{"compound": "ScCuOS", "space_group": "R-3m", "method": "r2SCAN", "electron band mass [m₀]": 1.33}
{"compound": "GaInK₂Te₄", "space_group": "I4̄, no. 82", "method": "PBEsol+D3(BJ)", "remark": "doubtful: it relaxed to a cell whose proportions differ from the given one's by over 8%", "electron band mass [m₀]": 0.21}
{"compound": "In₂Sr₃As₄", "space_group": "C2/m, no. 12", "method": "PBEsol", "remark": "doubtful: the gap is so narrow that the bands may be inverted", "electron band mass [m₀]": 0.32}
{"compound": "CaMgHg2Zn3S7", "space_group": "Cm", "method": "PBEsol", "electron band mass [m₀]": 0.18}
{"compound": "SnMg₄Se₂STe₂", "space_group": "Pm, no. 6", "method": "PBEsol", "remark": "doubtful", "electron band mass [m₀]": 0.26}
{"compound": "Cs2CdPb", "space_group": "Cmcm", "method": "PBEsol", "remark": "doubtful: the gap is so narrow that the bands may be inverted", "electron band mass [m₀]": 0.37}
{"compound": "SnGe2Si3N8", "space_group": "Cc", "method": "PBEsol", "electron band mass [m₀]": 0.35}
{"compound": "AgMgRbTe₂", "space_group": "I4̄m2, no. 119", "method": "HISS+SOC", "electron band mass [m₀]": 0.19}
{"compound": "Bi₄Ca₄RbKCs₂", "space_group": "I4mm, no. 107", "method": "TASK", "electron band mass [m₀]": 0.78}
{"compound": "Bi₃Sb₃S₄Te₅", "space_group": "P1, no. 1", "system": "two-dimensional (2D) nanosheet, 2 layers thick", "method": "r2SCAN+D3(BJ)", "electron band mass [m₀]": 0.16}
{"compound": "CaZnPH", "space_group": "P63mc", "method": "r2SCAN", "electron band mass [m₀]": 0.40}
{"compound": "ordered GaP₀.₈Sb₀.₂", "space_group": "I4̄, no. 82", "method": "LDA", "electron band mass [m₀]": 0.07}
{"compound": "Mo₂S₂SeTe", "space_group": "Cm, no. 8", "method": "rMGGAC", "electron band mass [m₀]": 0.63}
{"compound": "RbK3ZnP2", "space_group": "R3m", "method": "PBEsol", "electron band mass [m₀]": 0.27}
{"compound": "ZnHgBe₂S₄", "space_group": "Cm, no. 8", "method": "r2SCAN-L", "electron band mass [m₀]": 0.24}
{"compound": "2H-SnS2", "space_group": "P-3m1", "system": "sheet, 3 layers", "method": "PBEsol+D3(BJ)", "electron band mass [m₀]": 0.37}